Compound & Space group & System & Theory & Remark & Result \\
\hline
Ti5Si3 & P6_3/mcm, #193 & chlorine displaced off-center from the titanium lattice site, the 4d Ti site & PBEsol + defect scattering theory & not checked against measurements; only the initial slope, as a whole at.% may add far less & residual resistivity in the dilute limit (averaged over directions) 113 μΩ cm per at.% \\
amorphous Ga-Zn oxide (Ga:Zn = 1:1) & - & O atom (bonded to 1 Ga and 2 Zn; 3.81 Å from the defect) at interstitial H (charge -1; as a hydroxyl; nearest metals Ga at 2.5 Å, Ga at 2.5 Å, Zn at 2.5 Å, Zn at 2.6 Å and Zn at 2.8 Å) & r2SCAN & such values missed their lab check; a learned potential made the glass; metals trap two of the electrons, and in HSE06 such forms are almost never as stable as charge +1; the sign means little, as η is near 1 & quadrupole coupling C_Q of ¹⁷O -4.57 MHz; field-gradient asymmetry η 1 \\
thermal atomic layer deposition of Ir on Ir(111) from IrCl(CO)3 and N2O, with IrCl(CO)3 dosed first & - & doses: 10 Pa for 2 s then 100 Pa for 10 s, with 5 s purges & a mean-field microkinetic model on RPBE//rev-vdW-DF2 (worse than guessing on published processes) & this model missed its lab check; the model has no sink for the precursor's carbon, so any that stays limits growth; no growth of Ir; that may be false, as this functional puts deposition too far uphill & net Ir growth per cycle (100 °C) 0.00 atoms/nm² \\
gas-phase dissociative electron attachment e⁻ + GaMe2Et → GaMe2 + C2H5⁻ & - & - & B2GP-PLYP-D3(BJ)//ωB97X-D3(BJ) & not checked against measurements & thermochemical threshold energy at 0 K 3.31 eV \\
MgO & Fm-3m, #225 & In_Mg defect & HSE06 & a lower state may be missing; the host's gap may be too narrow; this method missed its lab check & transition level above valence band (+1/-1) 5.85 eV; transition level below conduction band (+1/-1) 0.69 eV \\
BN & F-43m & Co migration by the interstitial mechanism, path: the lowest for long-range travel, charge 0 & r2SCAN & not checked against measurements & migration barrier 0.83 eV \\
substitutional W at a top-layer Al site of the Al/Rh-terminated RhAl(110) surface & - & - & r²SCAN+rVV10 on rescaled rev-vdW-DF2 geometries & the same calculation in rev-vdW-DF2 missed its lab check on pure metals & substitution energy (W taken from solid W, Al returned to solid Al) 3.21 eV; segregation energy (from the like site 4.3 Å deep, negative if this site is favored) -0.41 eV \\
amorphous Al2O3 on amorphous InGaZn4O7 & - & added Al atom (bonded to 5 O at 1.78 to 2.03 Å; 2.3 Å into the amorphous InGaZn4O7 from the interface) at Al on Zn's site with added H (charge +2; 2.2 Å into the amorphous InGaZn4O7 from the interface) in a stack & HSE06 ΔSCF & atoms' shifts narrowly missed their lab check; one small model of the interface; includes a wider rearrangement of the stack; the frozen core made Al's shifts 12% off in test molecules; includes this model's interface dipole & core-level Al 2p binding-energy shift (relative to the mean line inside the amorphous Al2O3 without the defect) 0.50 eV \\